With HSE06 + transition-state theory with r²SCAN prefactors, we obtain for interstitial hydrogen in amorphous InGaZnO4 quenched at 3 K/ps (168-atom cell, configuration 6) (remark: a learned potential made the glass; the activation energy is too high, to judge by measurements) a log₁₀ D_q (cm² s⁻¹), q = +1, at 100 °C of -21.5, a log₁₀ D_q (cm² s⁻¹), q = +1, at 200 °C of -17.1, a log₁₀ D_q (cm² s⁻¹), q = +1, at 300 °C of -14.3 and a log₁₀ D_q (cm² s⁻¹), q = +1, at 400 °C of -12.2.